First-principles data

DFT-PBEsol run on HgCdSTe [R3m, No. 160], aluminum substituting for cadmium (Al_{Cd}), 1/7 substitution finished: a-axis length = 4.379 Å, c-axis lattice parameter = 21.23 Å, average nearest-neighbor distance at the 4-coordinate dopant site = 2.529 Å, volume change per atom = -0.502 %
DFT (LDA) run on Fe3CoB2 [Fmm2], under +1.6% of biaxial strain in the (010) plane ({110} on the underlying tetragonal axes) finished: a-axis length = 4.154 Å, unit-cell parameter b = 6.845 Å, c-axis lattice parameter = 7.113 Å